Formula; Space group; Method; Stiffness matrix element C44 [GPa]; ν (Hill average); Polycrystalline P-wave velocity [km/s]; Transverse wave speed c_T in a polycrystalline solid [km/s]; Elastic Debye temperature θ_D [K]
HgMn₆Te₇; I4̄m2, #119; MACE-MPA-0 (machine-learned potential); 16.62; 0.357; 3.310; 1.559; 161.9